Compound, Space group, lab value, Theory, Result
MgCN2, R-3m, -, DD-r²SCANH, DD-r²SCANH E_g(min. direct) − E_g(fundamental) 0.70 eV
AlPd5Sc2, "Pbam, #55", -, r²SCAN, mean atomic volume 15.8 A^3/atom
rutile NiF2, -, band gap = 9.0 eV, r²SCAN+U, calculated minimum vertical gap between the valence and conduction bands 4.77 eV
cyclodecasulfur (S), -, "S (β (monoclinic), P21/c): formation enthalpy = 0.3 kJ/mol", r²SCAN+rVV10, ΔH_f 0.03 eV per atom